{"compound": "(101) surface of α-cristobalite SiO2 with a single-silanol density of 4.9 nm⁻²", "system": "C atom (in a molecule with no bond to the surface; bonded to 2 H and 2 C; one of 2 alike) of intact adsorbed (benzene)(1,3-cyclohexadiene)ruthenium, coverage 0.61 per nm²", "method": "r2SCAN on r2SCAN+rVV10 geometries", "ground-state Bader charge of C [e]": 0.05, "net Bader charge of the core-ionized carbon atom, core-hole charge included [e]": -1.07, "core-hole-induced increase in the adsorbate's Bader electron count (overestimates CT)": 0.05}